Computed values

A C atom (in C6H16NSi; bonded to 3 H and C; one of 4 alike) of reacted SiH3(NiPr2) (split into C6H16NSi (on Co and Si) and H (on Co and Si)) on uncovered (111) face of CoSi2 with a terminal silicon–cobalt–silicon trilayer (at a coverage of 0.91/nm²) was studied in r2SCAN+rVV10 (remark: other products may be lower), where its bond length C-H equals 1.09 Å, its bond length C-C equals 1.53 Å and its height above the adsorbate-free surface's top heavy atom equals 2.9 Å.
The C-H pair (C(i)–H(i)) in 4H-SiC (#186) (polytype 4H, defect charge -1, local symmetry C1) was studied in RPBE at r2SCAN's lattice (remark: further local modes may be missing), where its bond length C-H (at the defect) equals 1.100 Å.
A C atom (in C6H5S; bonded to H and 2 C, and to Co of the surface; C-C 1.43 to 1.44 Å, C-surface Co 2.04 Å; one of 2 alike) of reacted PhSH (split into C6H5S (on Co) and H (on Co)) on pristine Co(0001) (at a coverage of 1.19/nm²) was studied in r2SCAN+rVV10 (remark: other products may be lower), where its bond length C-H equals 1.08 Å and its height above the adsorbate-free surface's top heavy atom equals 2.2 Å.
A C atom (bonded to H and 2 C, and to Rh of the surface; one of 6 alike) of intact adsorbed benzene on pristine Rh(111) (at a coverage of 1.01/nm²) was studied in r2SCAN+rVV10, where its bond length C-H equals 1.08 Å, its shortest bond length C-C equals 1.43 Å, its longest bond length C-C equals 1.46 Å, its bond length C-Rh (to the surface) equals 2.17 Å and its height above the adsorbate-free surface's top heavy atom equals 2.2 Å.
Within r2SCAN+rVV10, a C atom (bonded to 3 H and C) of intact adsorbed acetic acid on pristine (001) facet of m-HfO2 (at a coverage of 0.95/nm²) (remark: the surface is metastable, as it has a lower form; at best metastable, as a reacted form is lower; a bond of the surface opens) is found to have a bond length C-H of 1.09 Å, a bond length C-C of 1.50 Å and a height above the adsorbate-free surface's top heavy atom of 2.3 Å.
A C atom (in C6H5S; bonded to H and 2 C, and to Ru of the surface; C-C 1.41 to 1.44 Å, C-surface Ru 2.36 Å) of reacted PhSH (split into C6H5S (on O and Ru) and H (on Ru)) on (2×2)-O_hcp/Ru(0001) at θ_O = 0.25 (at a coverage of 0.99/nm²) was studied in r2SCAN+rVV10 (remark: other products may be lower), where its bond length C-H equals 1.09 Å and its height above the adsorbate-free surface's top heavy atom equals 1.0 Å.
A C atom (in C7H20HfN3; bonded to 3 H and C; one of 2 alike) of the adsorbed product of the step O-Hf(NEtMe)3* + MeNH2 → O-Hf(NHMe)(NEtMe)2* + HNEtMe (earlier: Hf(NEtMe)4 binds at O-H and loses NEtMe as HNEtMe) on α-cristobalite SiO2(101) surface with 4.9 single silanol groups per nm² (at a coverage of 0.61/nm²) was studied in r2SCAN+rVV10 (remark: the product may have lower forms), where its bond length C-H equals 1.09 Å, its bond length C-C equals 1.52 Å and its height above the adsorbate-free surface's top heavy atom equals 1.7 Å.
Within r2SCAN+rVV10, a C atom (bonded to 2 H, O and C; one of 4 alike) of intact adsorbed Si(OEt)4 on bare NiAl(110) (coverage 1.08 per nm²) (remark: partly dissociated, with a bond stretched by over 18%) is found to have a bond length C-H of 1.10 Å, a bond length C-O of 1.43 Å, a bond length C-C of 1.51 Å and a height above the adsorbate-free surface's top heavy atom of 3.6 Å.
A C atom (in C3H9OSi; bonded to 3 H and O) of reacted SiMe3(OMe) (split into C3H9OSi (on Al and O) and CH3 (on Al)) on pristine α-Al2O3(0001) (at a coverage of 0.73/nm²) was studied in r2SCAN+rVV10 (remark: other products may be lower), where its bond length C-H equals 1.09 Å, its bond length C-O equals 1.45 Å and its height above the adsorbate-free surface's top heavy atom equals 2.8 Å.
A C atom (in C12H13Ru; bonded to H and 2 C, and to Ru of the surface; one of 2 alike) of reacted (benzene)(1,3-cyclohexadiene)ruthenium (split into C12H13Ru (on Al and Ru) and H (on Ru)) on clean (110) surface of RuAl (at a coverage of 1.00/nm²) was studied in r2SCAN+rVV10 (remark: other products may be lower), where its bond length C-H equals 1.09 Å, its shortest bond length C-C equals 1.43 Å, its longest bond length C-C equals 1.45 Å, its bond length C-Ru (to the surface) equals 2.27 Å and its height above the adsorbate-free surface's top heavy atom equals 2.5 Å.
Within r2SCAN+rVV10, a C atom (bonded to H and C, and to 2 Ir of the surface; one of 2 alike) of intact adsorbed C2H2 on bare Ir(111) (coverage 0.98 per nm²) is found to have a bond length C-H of 1.09 Å, a bond length C-C of 1.40 Å, a shortest bond length C-Ir (to the surface) of 2.02 Å, a longest bond length C-Ir (to the surface) of 2.18 Å and a height above the adsorbate-free surface's top heavy atom of 1.7 Å.
A C atom (in C2H5Zn; bonded to 3 H and C) of reacted ZnEt2 (split into C2H5Zn (on N and Si) and C2H5 (on Si)) on clean (0001) surface of β-Si3N4 (at a coverage of 0.67/nm²) was studied in r2SCAN+rVV10 (remark: the surface is metastable, as it has a lower form; other products may be lower), where its bond length C-H equals 1.09 Å, its bond length C-C equals 1.54 Å and its height above the adsorbate-free surface's top heavy atom equals 2.6 Å.
A C atom (bonded to H and 2 C, and to Ti of the surface; C-C 1.48 Å, C-surface Ti 2.26 Å) of intact adsorbed pyridine on clean (100) surface of TiN (at a coverage of 0.86/nm²) was studied in r2SCAN+rVV10, where its bond length C-H equals 1.09 Å and its height above the adsorbate-free surface's top heavy atom equals 2.2 Å.
Within r2SCAN+rVV10, a C atom (bonded to 2 H, C and S) of intact adsorbed EtSH on surface-hydroxylated anatase TiO2(001) (4.7 OH_t/nm²) (at a coverage of 0.78/nm²) (remark: the real surface's full reconstruction is left out) is found to have a bond length C-H of 1.09 Å, a bond length C-C of 1.52 Å, a bond length C-S of 1.83 Å and a height above the adsorbate-free surface's top heavy atom of 1.6 Å.
A C atom (bonded to 2 H and 2 C) of intact adsorbed (2,4-dimethylpentadienyl)(ethylcyclopentadienyl)ruthenium on pristine Mo(110) (at a coverage of 0.89/nm²) was studied in r2SCAN+rVV10 (remark: partly dissociated, with a bond stretched by over 18%), where its bond length C-H equals 1.09 Å, its shortest bond length C-C equals 1.50 Å, its longest bond length C-C equals 1.53 Å and its height above the adsorbate-free surface's top heavy atom equals 5.3 Å.
A C atom (bonded to H and 2 C, and to Ni of the surface; one of 2 alike) of intact adsorbed MgCp2 on clean (010)-oriented NiSi surface (Pnma convention, b shorter than a and c) (at a coverage of 0.89/nm²) was studied in r2SCAN+rVV10 (remark: the thin slab distorts; the surface is metastable, as it has a lower form; partly dissociated, with a bond stretched by over 18%; at best metastable, as a reacted form is lower), where its bond length C-H equals 1.08 Å, its shortest bond length C-C equals 1.39 Å, its longest bond length C-C equals 1.44 Å, its bond length C-Ni (to the surface) equals 2.34 Å and its height above the adsorbate-free surface's top heavy atom equals 2.6 Å.
Within r2SCAN+rVV10, a C atom (bonded to 2 H and C, and to Ga of the surface) of intact adsorbed C2H4 on amorphous InGaZnO4 bearing 6.9 OH groups per square nanometer (at a coverage of 0.86/nm²) (remark: one small patch, and a learned potential made the glass; the surface is metastable, as it has a lower form; a bond of the surface opens) is found to have a bond length C-H of 1.09 Å, a bond length C-C of 1.53 Å, a bond length C-Ga (to the surface) of 1.97 Å and a height above the adsorbate-free surface's top heavy atom of 0.7 Å.
Within r2SCAN+rVV10, a C atom (in C2H4O; bonded to H, O and C, and to N of the surface) of reacted MeCHO (turned into C2H6NO (with NH2 from the slab, on Si)) on amorphous Si2N2O with 1.7 NH2, 3.4 OH and 3.4 NH per nm² (coverage 0.85 per nm²) (remark: one small patch, and a learned potential made the glass; the surface is metastable, as it has a lower form; other products may be lower) is found to have a bond length C-H of 1.10 Å, a bond length C-O of 1.42 Å, a bond length C-C of 1.51 Å, a bond length C-N (to the surface) of 1.45 Å and a height above the adsorbate-free surface's top heavy atom of 0.3 Å.
Within r2SCAN+rVV10, a C atom (bonded to 3 H and Si; one of 3 alike) of intact adsorbed SiMe3(NMe2) on pristine (-111) facet of m-ZrO2 (at a coverage of 0.75/nm²) is found to have a bond length C-H of 1.09 Å, a bond length C-Si of 1.87 Å and a height above the adsorbate-free surface's top heavy atom of 4.4 Å.
Within r2SCAN+rVV10, a C atom (bonded to H and 2 C; the higher in binding energy of 2 such) of gaseous pyridine (single molecule in vacuum) is found to have a bond length C-H of 1.08 Å and a bond length C-C of 1.39 Å.
A C atom (in C5HF6O2; bonded to H and 2 C, and to Ga of the surface) of reacted hexafluoroacetylacetone (enol) (split into C5HF6O2 (on Ga and O) and H (on O)) on bare β-Ga2O3(010) (coverage 0.73 per nm²) was studied in r2SCAN+rVV10 (remark: the surface is metastable, as it has a lower form; other products may be lower), where its bond length C-H equals 1.09 Å, its shortest bond length C-C equals 1.43 Å, its longest bond length C-C equals 1.56 Å, its bond length C-Ga (to the surface) equals 2.01 Å and its height above the adsorbate-free surface's top heavy atom equals 1.7 Å.
A C atom (bonded to H, 2 C and Pt) of intact adsorbed Pt(MeCp)Me3 on bare Si(100), with buckled dimers (p(2×2)) (coverage 0.85 per nm²) was studied in r2SCAN+rVV10 (remark: partly dissociated, with a bond stretched by over 18%; at best metastable, as a reacted form is lower), where its bond length C-H equals 1.11 Å, its shortest bond length C-C equals 1.37 Å, its longest bond length C-C equals 1.50 Å, its bond length C-Pt equals 2.44 Å and its height above the adsorbate-free surface's top heavy atom equals 2.3 Å.
Within r2SCAN+rVV10, a C atom (in C4H12NSi; bonded to 3 H and Si; one of 2 alike) of reacted SiMe2(NMe2)2 (split into C4H12NSi (on Ge and Si) and C2H6N (on Si)) on bare Si0.5Ge0.5(100) in the p(2×2) buckled-dimer reconstruction (at a coverage of 0.82/nm²) (remark: one random arrangement of the alloy; other products may be lower) is found to have a bond length C-H of 1.09 Å, a bond length C-Si of 1.86 Å and a height above the adsorbate-free surface's top heavy atom of 3.0 Å.
Within r2SCAN+rVV10, a C atom (in C4H12NSi; bonded to 3 H and N; one of 2 alike) of reacted SiMe3(NMe2) (split into C4H12NSi (on Ga and N) and CH3 (on Ga)) on clean (10-10) surface of GaN (at a coverage of 1.01/nm²) (remark: other products may be lower) is found to have a bond length C-H of 1.09 Å, a bond length C-N of 1.49 Å and a height above the adsorbate-free surface's top heavy atom of 2.5 Å.